- a free-standing (010) film of 2 cation layers cut from polar orthorhombic (Pca21) HfO2, polar axis c, with 2 H2O taken up on each face per 26 Å² cell: HSE06 on r²SCAN+rVV10 geometries (remark: not checked against measurements; the bare film is only metastable; sensitive to the arrangement of H) change in ionisation energy from the bare film (from the bulk band edge, mean of both faces) -0.47 eV
- OH-terminated α-cristobalite SiO₂(101) with 4.9 single Si-OH groups per nm², band of the B-O stretch of O bonded to B and Si (mixed with the symmetric B-O stretch of OH bonded to B; one mode per cell) at the reacting site before the step B-O-H* + HfCl4 → B-O-HfCl3* + HCl (earlier: BCl3 binds at O-H and loses Cl as HCl, then H2O replaces the grafted group's Cl with OH, releasing HCl (twice)), cell area 1.6 nm²: r²SCAN+rVV10 (remark: such values missed their lab check in r2SCAN+rVV10) harmonic wavenumber 1428 cm-1, harmonic wavenumber with D in place of H 1409 cm-1